Simulation summary

Crystal  Symmetry  Case  Theory  Remark  Result
chalcopyrite AgGaS₂(110)  -  8.0-Å-thick slab  r2SCAN  doubtful: it includes the strain energy of another functional's geometry  surface formation energy 0.4 J/m^2
tetragonal NbRu₂RhAl₂  P4mm  -  r²SCAN+SOC  doubtful: it includes the strain energy of another functional's geometry  formation energy per atom -0.7 eV/atom
BaAg2SiSe2Te2  C2  As substituting for Se, 1 in 8  r²SCAN+SOC  doubtful: it includes the strain energy of another functional's geometry  substitution energy E_sub 1.4 eV
tetragonal W₂IrRh₃Al₂  I4mm  -  HSE06  -  density of electronic states g(E) within roughly 0.4 eV on either side of the Fermi level 0.201 states/eV per atom; Hill shear modulus 168.3 GPa; E_Hill 421.2 GPa; highest Γ-point phonon frequency of the simulation cell 382.9 cm-1; ΔE_mix vs. P4/mmm WRh₂Al and P4/mmm WIr₂Al -5.267 meV atom⁻¹; VRH Poisson's ratio 0.252
Ba3SrMg8  P3m1  neutral Sr-on-Ba antisite (next to 1 Ba, 12 Mg and 3 Sr), 36-atom cell, from the pure elements  HSE06  doubtful: it includes the strain energy of another functional's geometry  formation energy E_f 0.0 eV
rhombohedral CaMo₆S₈  R3̄  phosphorus-on-sulfur substitution (P(S)) (next to 1 Ca and 3 Mo), 1 of 16 replaced  GFN1-xTB (tight binding)  -  density of electronic states g(E) within roughly 0.4 eV on either side of the Fermi level 0.740 states/eV per atom
NbPd5Ag2  I4/mmm  -  HSEsol  -  density of electronic states g(E) within roughly 0.4 eV on either side of the Fermi level 0.337 states/eV per atom
orthorhombic TiAlCoCu₂  Cmcm  -  TM  -  density of electronic states g(E) within roughly 0.4 eV on either side of the Fermi level 0.314 states/eV per atom; spin polarisation of the electronic states near the Fermi level 42.48 %; maximum spin magnetic moment on a single atom 0.988 Bohr magnetons
trigonal In₅GaP₄As₂  P3m1  neutral arsenic antisite on the phosphorus site (As(P)) (site 2 of 4), 36-atom supercell  r²SCAN0  -  computed width of the largest electronic gap close to E_F 1.873 eV; computed energy gap between occupied and unoccupied states 1.873 eV
SrAu₂Al₂  -  (100) slab, ≈9-Å-thick layer with the outermost Al substituted by Ga, indices in the ordered crystal's lattice basis  PBEsol  -  ⟨d_NN⟩ 2.695 angstrom; thickness between the outermost atoms 6.498 angstrom; first-neighbor distance from a substitutional site to the film's host atoms 2.569 angstrom
inverse Heusler Fe₂CoAl  -  germanium-on-aluminum substitution (Ge(Al)), 1 of 8 replaced  PBEsol+DMFT  -  maximum dynamically screened moment of a d shell in the paramagnetic state 2.364 Bohr magnetons; max. instantaneous d moment 2.636 Bohr magnetons
Co2NiSi3  P-3m1  (11-20) surface, 7.8 Å film  OFR2  doubtful: it includes the strain energy of another functional's geometry  surface formation energy 1.0 J/m^2
Sr2PtPd3Ga4  P-4m2  neutral Pd vacancy (4-fold site), 30-atom cell  r2SCAN  -  density of electronic states g(E) within roughly 0.4 eV on either side of the Fermi level 0.460 states/eV per atom
orthorhombic CoNi₃Cu₂(100)  Pmn2₁  6.2-Å-thick slab  PBEsol  -  ⟨d_NN⟩ 2.374 angstrom; height difference between the highest and lowest nuclei in the film 4.917 angstrom; separation of the closest pair of atoms 2.299 angstrom
Pd9ZnBi2  P4/mmm  neutral Zn-on-Pd antisite (site 4 of 4), 24-atom cell, from the pure elements  PBEsol  -  formation energy E_f -0.2 eV
triclinic Cd₂SnPbAs₂Sb₂  P1  -  r2SCAN  -  density of electronic states g(E) within roughly 0.4 eV on either side of the Fermi level 0.090 states/eV per atom; ΔE_mix vs. Cc CdSnAsSb and Cc CdPbAsSb -0.104 meV atom⁻¹